## AgInGa5 in P4/mmm, +2.4% biaxial strain in the (110) plane, other dimensions held
HSEsol+SOC results
density of states within about 0.2 eV of the Fermi level: 0.252 states/eV per atom
mean in-plane stress, positive in tension: 2.366 GPa